First-principles data

CdFe4V2O12 (space group No. 1) by r2SCAN+U -> formation energy from the elements -1.86 eV/atom
ZrSi2S6 (space group No. 14) by r2SCAN+D4 -> formation energy from the elements -1.09 eV/atom